Simulation summary

WC predicts that orthorhombic Mg3TeSe2 (space group Immm) has a hole mass (harmonic mean over directions) of 0.464 m_e. LDA (VWN) predicts that trigonal SrLi2Se2 (space group P-3m1) has a hole mass (harmonic mean over directions) of 0.497 m_e. LDA predicts that cubic Sn3As4 (space group P-43m) has a hole mass (harmonic mean over directions) of 0.351 m_e. GLLB-SC predicts that Ga7AlTe2Se6 (space group P3m1) (-2% uniaxial strain along [1-100]) has a hole mass (harmonic mean over directions) of 0.289 m_e. PBEsol predicts that rhombohedral Ga4B3P7 (space group R3) has a hole mass (harmonic mean over directions) of 0.296 m_e. vdW-DF-C09 predicts that tetragonal SnNa2BrI3 (space group I4mm) has a hole mass (harmonic mean over directions) of 0.135 m_e. HSE06 predicts that orthorhombic ordered Mg0.75Hg0.25Se (space group Pmm2) (remark: doubtful) has a hole mass (harmonic mean over directions) of 0.689 m_e. r²SCAN gives Pb2NiWO6 (space group C2/m) (remark: doubtful) a hole mass (harmonic mean over directions) of 1.038 m_e. PBEsol gives rhombohedral germanium carbide (space group R3m) a hole mass (harmonic mean over directions) of 0.396 m_e. r²SCAN gives monoclinic Al7P6Sb (space group Cm) (+1.5% strain applied along the [010] axis) a hole mass (harmonic mean over directions) of 0.374 m_e, an energy relative to the unstrained cell of 1.883 meV/atom and a uniaxial stress, positive in tension of 1.869 GPa. r²SCAN gives tetragonal RuCaO4 (space group I41/amd) (-1% (001) biaxial strain) a hole mass (harmonic mean over directions) of 3.181 m_e, a largest spin moment on one atom of 1.071 μB, an energy relative to the unstrained cell of 1.660 meV/atom and a mean in-plane stress, positive in tension of -1.519 GPa. r²SCAN gives ramsdellite-type titanium dioxide (+1.5% strain applied along the [010] axis) a hole mass (harmonic mean over directions) of 1.728 m_e, an energy relative to the unstrained cell of 2.744 meV/atom and a uniaxial stress, positive in tension of 5.113 GPa. Measurements on unstrained TiO2 (anatase, I41/amd) find a hole mass of 0.8 m_e. r²SCAN+D3(BJ) predicts that C12H32N2Se9 (space group C2) (remark: doubtful) has a hole mass (harmonic mean over directions) of 3.847 m_e. rVV10 gives triclinic C6H16O14 (space group P-1) (1 GPa) a hole mass (harmonic mean over directions) of 1.887 m_e. TM predicts that orthorhombic Au2Cs4AsP (space group Amm2) has a hole mass (harmonic mean over directions) of 0.873 m_e. TM gives gamma-magnesium hydride (+1.6% strain applied along the [010] axis) a hole mass (harmonic mean over directions) of 1.268 m_e, an energy relative to the unstrained cell of 0.429 meV/atom and a uniaxial stress, positive in tension of 1.131 GPa.